CoSc(BO3)2 [R-3], temperature: 300, mass of: Co, mass: 27.0
functional: Boltzmann equation in the hybrid HSE06, with Co's mass set to 27
average κ_L at room temperature (HSE06 BTE, one element's mass modified): 27.21 W m-1 K-1
lattice thermal conductivity along the most conductive direction at room temperature from the Boltzmann transport equation (HSE06, atomic mass of one element changed): 29.54 W m-1 K-1
phonon thermal conductivity κ_ph in the lowest-κ direction at room temperature, from the Boltzmann equation with the HSE06 hybrid functional and a modified mass for one element: 22.56 W m-1 K-1
ratio of maximum to minimum directional lattice thermal conductivity at room temperature from the Boltzmann transport equation with HSE06 and a modified atomic mass for one element: 1.31
isotopically pure κ_lat at room temperature (orientational average, phonon BTE, HSE06, mass substitution on one element): 27.40 W m-1 K-1
mean relative phonon linewidth at room temperature (BTE, HSE06, one element's mass changed): 0.70 %

delafossite copper(I) aluminate [R-3m], temperature: 300, grain: 20, mass of: Cu, mass: 254.0
functional: Boltzmann equation in the hybrid HSE06, with Cu's mass set to 254
average κ_L at room temperature (HSE06 BTE, one element's mass modified): 57.06 W m-1 K-1
lattice thermal conductivity along the most conductive direction at room temperature from the Boltzmann transport equation (HSE06, atomic mass of one element changed): 69.93 W m-1 K-1
phonon thermal conductivity κ_ph in the lowest-κ direction at room temperature, from the Boltzmann equation with the HSE06 hybrid functional and a modified mass for one element: 50.62 W m-1 K-1
ratio of maximum to minimum directional lattice thermal conductivity at room temperature from the Boltzmann transport equation with HSE06 and a modified atomic mass for one element: 1.38
isotopically pure κ_lat at room temperature (orientational average, phonon BTE, HSE06, mass substitution on one element): 60.05 W m-1 K-1
mean relative phonon linewidth at room temperature (BTE, HSE06, one element's mass changed): 0.85 %

ZnAl2SnN4 [I-4], temperature: 300, grain: 20, mass of: Al, mass: 69.7
functional: Boltzmann equation in the hybrid HSE06, with Al's mass set to 69.7
average κ_L at room temperature (HSE06 BTE, one element's mass modified): 59.26 W m-1 K-1
lattice thermal conductivity along the most conductive direction at room temperature from the Boltzmann transport equation (HSE06, atomic mass of one element changed): 59.47 W m-1 K-1
phonon thermal conductivity κ_ph in the lowest-κ direction at room temperature, from the Boltzmann equation with the HSE06 hybrid functional and a modified mass for one element: 58.84 W m-1 K-1
ratio of maximum to minimum directional lattice thermal conductivity at room temperature from the Boltzmann transport equation with HSE06 and a modified atomic mass for one element: 1.01
isotopically pure κ_lat at room temperature (orientational average, phonon BTE, HSE06, mass substitution on one element): 64.80 W m-1 K-1
mean relative phonon linewidth at room temperature (BTE, HSE06, one element's mass changed): 0.36 %

Sr2AlVO6 [Fm-3m], temperature: 300, grain: 20, mass of: Sr, mass: 40.0
functional: Boltzmann equation in the hybrid HSE06, with Sr's mass set to 40
average κ_L at room temperature (HSE06 BTE, one element's mass modified): 8.15 W m-1 K-1
lattice thermal conductivity along the most conductive direction at room temperature from the Boltzmann transport equation (HSE06, atomic mass of one element changed): 8.15 W m-1 K-1
phonon thermal conductivity κ_ph in the lowest-κ direction at room temperature, from the Boltzmann equation with the HSE06 hybrid functional and a modified mass for one element: 8.15 W m-1 K-1
ratio of maximum to minimum directional lattice thermal conductivity at room temperature from the Boltzmann transport equation with HSE06 and a modified atomic mass for one element: 1.00
isotopically pure κ_lat at room temperature (orientational average, phonon BTE, HSE06, mass substitution on one element): 8.17 W m-1 K-1
mean relative phonon linewidth at room temperature (BTE, HSE06, one element's mass changed): 2.97 %